Within LC-ωPBE-D3(BJ)/SMD//B3LYP-D4, the aqueous oxidation of the Si-P bond of Si(OH)3-PH2 (a cluster model of phosphorus-doped silicon) by H2O2 (with 3 extra water molecules treated explicitly, 1 mol L⁻¹ etchant, oxidation via a multistep mechanism) (remark: this method missed its lab check; in ωB97M-V/SMD it lies below a neighboring minimum, so is no barrier from that side) is found to have a relative Gibbs energy of TS1 (Si-O bond forming and H transfer, 25 °C, separated reactants taken as zero) of 72.2 kJ mol⁻¹.